At the PBEsol+D3(BJ) level, AlB4N5 (space group I-4, No. 82) (at p = 6 GPa) shows a calculated Eg (direct) of 4.535 eV.

At the hybrid DFT (HSE06) level, SnGeSeTe (space group R3m) (at 1 GPa) shows a calculated Eg (direct) of 0.607 eV.

According to hybrid DFT (HSE06), S2SnZn (space group R3m, No. 160) (under biaxial strain of +1.5% in the (0001) plane, other dimensions fixed) has a calculated Eg (direct) of 1.718 eV.

At the M06-SX level, O6Pb2SbY (space group C2/m, No. 12) shows a calculated Eg (direct) of 3.783 eV.

At the B1WC level, InPS2Se2 (space group C2, No. 5) shows a calculated Eg (direct) of 3.180 eV.

According to DD-r2SCANH, AuGaS2 (space group R-3m, No. 166) has a calculated Eg (direct) of 2.520 eV.

According to SCAN0, K2O5S2 (space group P21/m, No. 11) (-0.75% (001) biaxial strain) has a calculated Eg (direct) of 5.934 eV.

According to sX-LDA, stannite Ag2S4SnZn has a calculated Eg (direct) of 1.152 eV.

According to DSH, AsCa4P11 (space group P1, No. 1) (under biaxial strain of +2% in the (100) plane, other dimensions fixed) has a calculated Eg (direct) of 2.122 eV.

At the PBE0+SOC level, Ga2Na2SeTe3 (space group C2, No. 5) shows a calculated Eg (direct) of 2.882 eV.

According to TM, La2CN2O2 (space group P-3m1) has a calculated Eg (direct) of 3.621 eV.

At the HSE12s level, SrCaNCl (space group R3m) shows a calculated Eg (direct) of 3.219 eV.

At the HSE03 level, Pb3SSeTe2Zn (space group Pm, No. 6) (+2.4% [001] uniaxial strain, lateral dimensions fixed) shows a calculated Eg (direct) of 1.250 eV.

According to mBJ, stannite Ag2CdSe4Sn has a calculated Eg (direct) of 0.715 eV.

At the MS2 level, tetragonal SiS2 (space group I-42d) shows a calculated Eg (direct) of 3.812 eV.

According to hybrid DFT (HSE06), BaO4Y2 (space group Cmcm, No. 63) (fixed BaLa2O4 cell) has a calculated Eg (direct) of 4.601 eV.

At the hybrid DFT (HSE06) level, w-InN shows a calculated Eg (direct) of 0.696 eV. In the lab, it shows a band gap of 0.7 eV (wurtzite, 298 K, approximate).

According to r2SCAN+D3(BJ), SiTe2 (space group Ibam, No. 72) has a calculated Eg (direct) of 0.509 eV.

At the r2SCAN0 level, AsGa5P3Sb (space group R3m, No. 160) shows a calculated Eg (direct) of 1.496 eV.

According to HSE06+D3(BJ), HfPtS2Se2 (space group P-3m1, No. 164) has a calculated Eg (direct) of 1.504 eV.

At the RS-DDH level, CdFO2Sb (space group P21/m, No. 11) (under biaxial strain of +1% in the (100) plane, other dimensions fixed) shows a calculated Eg (direct) of 3.952 eV.

According to HSE12s, Hf3N4 (space group C2/m, No. 12) (under biaxial strain of -2.25% in the (001) plane, other dimensions fixed) has a calculated Eg (direct) of 1.832 eV. When unstrained Hf3N4 (cubic (c-Hf3N4), I-43d) is measured, the band gap is 1.8 eV.

At the HISS+SOC level, Sr2CdPbTe4 (space group P2/m) shows a calculated Eg (direct) of 1.897 eV.

According to DFT (PBEsol), zinc-blende CdTe (space group F-43m) has a calculated Eg (direct) of 0.648 eV. Experiment gives it a band gap of 1.5 eV (bulk).